Task: estimate the DFT (LDA) result for the (010) surface of PtNiSi2 in Pmn21 (16.2-Å-thick slab).
Answer: average DOS within approximately ±0.2 eV of the Fermi level 0.407 states/eV per atom

Task: estimate the DFT-PBE result for the (010) surface of ZrGeSi in Fdd2 (11.4-Å-thick slab).
Answer: average DOS within approximately ±0.2 eV of the Fermi level 0.527 states/eV per atom

Task: estimate the DFT-PBEsol result for PrCoMnSi2 in I-4m2.
Answer: average DOS within approximately ±0.2 eV of the Fermi level 1.986 states/eV per atom, spin polarisation in the vicinity of the Fermi level -28.26 % and largest atomic spin magnetic moment 0.577 μ_B

Q: What does DFT-PBE give for the (100) surface of Ag3Sn in Pmmn (9.6-Å-thick slab)?
A: The average DOS within approximately ±0.2 eV of the Fermi level is 0.270 states/eV per atom.

Task: estimate the DFT (LDA) result for the (010) surface of HfTiN2 in C2/m (7.7 Å film).
Answer: average DOS within approximately ±0.2 eV of the Fermi level 0.553 states/eV per atom

Q: What does DFT-PBE give for the (001) surface of Rh in Fm-3m (9.5-Å-thick slab)?
A: The average DOS within approximately ±0.2 eV of the Fermi level is 1.506 states/eV per atom.

Task: estimate the DFT-PBEsol result for the (010) surface of Pt2GeSi in Pmc21 (18.0-Å-thick slab).
Answer: average DOS within approximately ±0.2 eV of the Fermi level 0.371 states/eV per atom

Task: estimate the DFT-PBEsol result for Heusler LuAu2In.
Answer: average DOS within approximately ±0.2 eV of the Fermi level 0.415 states/eV per atom and ⟨vF⟩ 9.043 10⁵ m/s